DFT results

1. BInN2 (I-42d), nitrogen-site silicon, 1 out of 16: HSE06 hybrid DFT calculated ε(lowest unoccupied) − ε(highest occupied) 0.000 eV
2. AlBiO6Sr2 (P21/c): GW (G₀W₀@r²SCAN) calculated ε(lowest unoccupied) − ε(highest occupied) 2.937 eV
3. GaKSb4 (Pnma), gallium-site aluminum, 1 out of 8: SOGGA calculated ε(lowest unoccupied) − ε(highest occupied) 0.178 eV
4. AlC2CsO6 (R-3), neutral native aluminum interstitial, 40-atom host supercell: DFT-LDA calculated ε(lowest unoccupied) − ε(highest occupied) 0.734 eV
5. tetragonal O4SrW, tungsten-site manganese, 1 out of 8: r²SCAN+rVV10 calculated ε(lowest unoccupied) − ε(highest occupied) 0.404 eV
6. rock-salt MgSe (Fm-3m), Re substituting for Mg, 1 in 16: mTASK calculated ε(lowest unoccupied) − ε(highest occupied) 0.000 eV
7. M'-YTaO4 (P2/c), Mo substituting for Ta, 1 in 4: HSE06 hybrid DFT calculated ε(lowest unoccupied) − ε(highest occupied) 2.074 eV, total spin moment per cell 1 μ_B, largest local spin magnetic moment μ_spin 0.819 μ_B
8. GeN8Si3Sn2 (R3m), neutral silicon vacancy, 28-atom host supercell: HSE06 hybrid DFT (remark: doubtful: the k-mesh, or the interpolation on it, may be too coarse) calculated ε(lowest unoccupied) − ε(highest occupied) 0.000 eV
9. GeO4Sr2 (P21/c), germanium-site ruthenium, 1 out of 4: HSE06 hybrid DFT calculated ε(lowest unoccupied) − ε(highest occupied) 2.682 eV
10. Ag2SiSrTe4 (I222), silicon-site antimony, 1 out of 4: optB88-vdW calculated ε(lowest unoccupied) − ε(highest occupied) 0.000 eV
11. Ga2InSb3 (Cc): MS0 calculated ε(lowest unoccupied) − ε(highest occupied) 0.023 eV
12. YCuSnS3 (Ama2), Co substituting for Cu, 1 in 6: GAM calculated ε(lowest unoccupied) − ε(highest occupied) 0.195 eV
13. AsGaIn7Sb7 (Cm), antimony-site sulfur (site 1 of 7), 1 out of 21: HSE06 hybrid DFT calculated ε(lowest unoccupied) − ε(highest occupied) 0.000 eV
14. Ga2GeO5 (Pnnm), oxygen-site phosphorus (site 2 of 4), 1 out of 20: optB86b-vdW calculated ε(lowest unoccupied) − ε(highest occupied) 0.689 eV
15. kesterite AgCuSe4SnZn: HSE06 hybrid DFT calculated ε(lowest unoccupied) − ε(highest occupied) 0.865 eV
16. galena (PbS) (Fm-3m), lead-site iridium, x_Ir = 3.7%: GGA-PBEsol calculated ε(lowest unoccupied) − ε(highest occupied) 0.000 eV, calculated largest energy gap near the Fermi level 0.260 eV [measured: undoped PbS (cubic, Fm-3m): band gap 0.41 eV (298 K)]
17. AlAs3Ga4Sb2 (Cm), neutral arsenic vacancy (next to 1 Al and 3 Ga), 30-atom host supercell: vdW-DF calculated ε(lowest unoccupied) − ε(highest occupied) 0.000 eV
18. InN (F-43m), indium-site phosphorus, 1 out of 16: GGA-PBEsol calculated ε(lowest unoccupied) − ε(highest occupied) 0.000 eV
19. NiO4Ta (I41md), neutral tantalum vacancy, 36-atom host supercell: r2SCAN meta-GGA calculated ε(lowest unoccupied) − ε(highest occupied) 0.000 eV
20. AlHf2Ni2Sb (Fdd2), hafnium-site niobium, 1 out of 8: HSE06 hybrid DFT calculated ε(lowest unoccupied) − ε(highest occupied) 0.000 eV
21. tetragonal CdCu2GeSe4: r²SCAN+D3(BJ) calculated ε(lowest unoccupied) − ε(highest occupied) 0.167 eV
22. MoS6Te2W3 (P3m1): HSE06+D3(BJ) calculated ε(lowest unoccupied) − ε(highest occupied) 0.041 eV
23. Al6As5GaP2 (R3m), aluminum-site tin (site 6 of 6), 1 out of 18: HSE06 hybrid DFT calculated ε(lowest unoccupied) − ε(highest occupied) 0.000 eV
24. cinnabar-type HgSe (P3221), B substituting for Hg, 8.33% B: HSE06+D3(BJ) calculated ε(lowest unoccupied) − ε(highest occupied) 0.000 eV